Calculated properties

LDA gives rhombohedral CaNi3 (R-3m) a bulk modulus of 137 GPa.

PBEsol gives ZrTiSi2 (Pmn21) a bulk modulus of 153 GPa.

r²SCAN predicts that orthorhombic Pd5Ga3 (Pbam) has a bulk modulus of 162 GPa.

LDA gives tetragonal Nb3B2 (P4/mbm) a bulk modulus of 263 GPa.

r²SCAN predicts that LaMgAl4 (P6/mmm) has a bulk modulus of 67 GPa.

r²SCAN predicts that orthorhombic CuMg2InSe4 (Pmn21) has a bulk modulus of 54 GPa.

r2SCAN+rVV10 predicts that tetragonal CaGe3 (I4/mmm) has a bulk modulus of 58 GPa.

r²SCAN predicts that BaPt2In3 (C2/m) has a bulk modulus of 81 GPa.